{"formula": "α-Al2O3", "sg": "R-3c, No. 167", "case": "C(O)-F(O), charge +1, spin 1, about C1 symmetry, nucleus: Al with 4 O at 1.80 to 1.91 Å, 1 F at 1.97 Å and 1 C at 2.09 Å, 2.09 Å from the atom with the most spin", "xc": "HSE06", "remark": "the ground state is unsure; the isotropic part lacks core polarization", "²⁷Al isotropic hyperfine coupling constant [MHz]": 44.4, "²⁷Al dipolar hyperfine coupling b (A_∥ = a_iso + 2b) [MHz]": 7.31}